Calculated properties

Nb5RuSi2 in P-4m2, tetragonal
functional: MS-B86bl
DOS within ~0.4 eV of EF: 0.515 states/eV per atom

GeS2 in P42/nmc, tetragonal
functional: TASK
50th-percentile optical transition energy: 7.262 eV

HgInGaS4 in I-4, tetragonal, 1/1 superlattice
functional: PET-OMat-S (machine-learned potential)
formation energy from the elements: -0.50 eV per atom

ScNbN2 in P63/mmc, hexagonal
functional: DFT (PBEsol)
V/N: 10.6 Å3/atom

TaTiW2 in P4/mmm, tetragonal, 1/1 superlattice
functional: DFT (PBEsol)
ΘD (elastic): 286.4 K

BeCd2SSe2 in Imm2
functional: DFT (PBEsol)
V/N: 22.9 Å3/atom

hcp Au
functional: DFT-LDA
DOS within ~0.4 eV of EF: 0.300 states/eV per atom
G_VRH: 29.94 GPa
E_VRH: 84.95 GPa
elastic stiffness constant C11: 216.4 GPa
elastic stiffness constant C12: 172.7 GPa
elastic stiffness constant C13: 132.8 GPa
experimental value: Au (Fm-3m): shear modulus 28.5 GPa (polycrystal, hard-drawn); Au (fcc, Fm-3m): Young's modulus 78 GPa

BaPdRuSiGe in C222, orthorhombic, 1/1 superlattice
functional: DFT (PBEsol)
V/N: 20.4 Å3/atom

Sc3Ru2Fe in P4/mmm
functional: DFT (r2SCAN)
magnetic moment: 0.30 μ_B/atom

2H-NbS2 in P63/mmc
functional: HSE06+D3(BJ)
V/N: 17.7 Å3/atom

MgIr2CoC in P4/mmm, tetragonal
functional: DFT (r2SCAN)
remark: doubtful
V/N: 12.8 Å3/atom

Cd4MgHgSe4Te2 in Pmn21, 2 + 2 superlattice
functional: DFT (r2SCAN)
V/N: 30.6 Å3/atom